OH/H-terminated AlN(101̄0) (one OH on each top-layer Al, one H on each top-layer N), Al atom (bonded to 3 Cl, and to O of the surface) of intact adsorbed AlCl3, adsorption density 1.08 nm⁻² by r2SCAN ΔSCF on r2SCAN+rVV10 geometries (remark: not checked against measurements; the surface is metastable, as it has a lower form; a bond of the surface opens) -> Al 2p3/2 binding energy shift relative to Al bonded to 3 Cl in gas-phase AlCl₃ -3.63 eV, Al 2p3/2 CLS in the initial-state approximation, relative to Al bonded to 3 Cl in an isolated AlCl₃ molecule -2.55 eV, screening contribution to the Al 2p3/2 binding energy shift with respect to Al bound to 3 Cl atoms in gaseous AlCl₃ -1.08 eV
TiN(111) with a full NH adlayer extending the nitrogen sublattice, Al atom (bonded to 3 C, and to N of the surface) of intact adsorbed AlEt3, adsorption density 1.08 nm⁻² by RPBE ΔSCF on r2SCAN+rVV10 geometries (remark: not checked against measurements; an idealized termination; the hole is probably overscreened in this small cell) -> core-level Al 2p3/2 binding-energy shift (relative to Al bonded to 3 C in gaseous AlEt3, after adding the adsorbate-free surface's work function) -3.98 eV